Calculated properties

| Crystal | Symmetry | Method | Alloy formation enthalpy from the Pmm2 parent compounds Hg₃Zn₃Se₂Te₄ and Hg₃Cd₃Se₂Te₄ [meV atom⁻¹] |
|---|---|---|---|
| Cd3 Hg6 Se4 Te8 Zn3 | C2 | r²SCAN | -2.133 |